Computed values

Compound	Symmetry	System	Functional	Remark	Result
ordered Ga₀.₂₅Al₀.₇₅Sb	Pmm2	at p = 2 GPa	DFT (LDA)	doubtful	mean density of states in a window of roughly ±0.2 eV centred on E_F 0.548 states/eV per atom
Ta2Si	I4/mcm	-	DFT-PBE	-	mean density of states in a window of roughly ±0.2 eV centred on E_F 0.550 states/eV per atom
Co2 Cu1 Ti1	P3m1	-	DFT (r2SCAN)	-	mean density of states in a window of roughly ±0.2 eV centred on E_F 0.617 states/eV per atom; mean Fermi velocity ⟨v_F⟩ 3.437 10⁵ m/s; electron spin polarization in an energy window around E_F -28.10 %; largest single-site spin moment (m_max) 1.898 μ_B
C1 Hf2 N2 V1	P3̄m1	-	DFT (r2SCAN)	doubtful	mean density of states in a window of roughly ±0.2 eV centred on E_F 0.426 states/eV per atom